Computed values

| Crystal | Space group | Theory | Result |
|---|---|---|---|
| BaLa2(Te3O8)(TeO3)2 | #15 | r2SCAN | shear modulus 27.4 GPa; Young's modulus 69.2 GPa; Poisson ratio 0.26; density 5.77 g/cm³; hydrostatic bulk modulus 47.5 GPa; universal anisotropy index 1.2 |
| TiRhPtZn | #119 | r2SCAN | interband ε2 (0.5 eV) 21; interband ε2 (0.75 eV) 22; interband ε2 (1 eV) 17; interband ε2 (1.25 eV) 18; interband ε2 (1.5 eV) 21; interband ε2 (2 eV) 28 |